Within r²SCAN+D3(BJ), Al1 Bi1 O3 (space group C2/m, no. 12) ((001) in-plane biaxial strain of +2%) (remark: doubtful) is found to have a hole effective mass m$_{h}$* harmonically averaged over directions of 2.428 m₀.
Sc5 Ti1 Zn6 (space group Immm, no. 71) was studied in PBEsol, where its incompressibility equals 89 GPa.
Within MGGAC, Fe1 Ni3 S4 (space group P$\bar{4}$3m, no. 215) ((001) in-plane biaxial strain of +3%) (remark: doubtful) is found to have a computed energy gap of 0.00 eV.
Nb1 Rh2 Zr2 (space group Immm, no. 71) was studied in r2SCAN, where its incompressibility equals 167 GPa.
Within rSCAN, CuInSTe (space group R3m) (remark: doubtful) is found to have an average Fermi velocity of 3.573 10⁵ m/s.
Within r2SCAN, Co1 Ge2 Pt2 Ti1 (space group P$\bar{6}$m2, no. 187) (remark: doubtful) is found to have a V/N of 14.7 Å³ per atom.
Co3 Ga2 Ni1 (space group P$\bar{3}$m1, no. 164) (with the lattice vectors of Rh$_{3}$NiGa$_{2}$) was studied in r2SCAN, where its net magnetic moment μ equals 0.72 μB per atom.
DyPo (space group R-3m) (+2.4% biaxial strain in the (11-20) plane) was studied in PBEsol, where its cell length c equals 11.41 Å, its ρ equals 9.351 g/cm3, its nearest-neighbor distance averaged over all atoms equals 3.188 Å, its distance from dysprosium to the closest atom in its first coordination shell equals 3.188 Å, its maximum distance from Dy to its first-shell neighbors equals 3.251 Å and its relative change in the (11$\bar{2}$0) interplanar spacing equals -1.692 %.
2H-InAgO$_{2}$ (space group P6$_{3}$/mmc, no. 194) was studied in PBEsol, where its G$_{VRH}$ equals 31.73 GPa, its aggregate Young's modulus Y (VRH) equals 87.69 GPa, its elastic stiffness coefficient c$_{11}$ equals 171.1 GPa, its elastic stiffness coefficient c$_{12}$ equals 72.65 GPa and its elastic stiffness coefficient c$_{13}$ equals 90.46 GPa.
Within MS1, As1 Cr1 (space group I4$_{1}$md, no. 109) is found to have a reflectance at 589 nm of 47.76 %, an optical constant n at 589 nm of 3.517, an imaginary part of the refractive index at 589 nm of 2.555, an optical constant n at 193 nm of 1.199 and an imaginary part of the refractive index at 193 nm of 2.228.
As1 B7 N3 P3 (space group Imm2, no. 44) (uniaxial strain ε = +0.8% along [001]) was studied in r2SCAN, where its maximum distance from B to its first-shell neighbors equals 1.967 Å and its mean transverse strain ε$_{trans}$ equals -0.155 %.
H2 La1 O4 Yb1 (space group Pm, no. 6) ((100) in-plane biaxial strain of -1.6%) was studied in r2SCAN, where its E$_{onset}$ (α = 10 μm⁻¹) equals 5.465 eV, its reflectance at 589 nm equals 10.26 %, its optical constant n at 589 nm equals 1.943, its imaginary part of the refractive index at 589 nm equals 0.000, its optical constant n at 193 nm equals 2.502 and its imaginary part of the refractive index at 193 nm equals 0.590.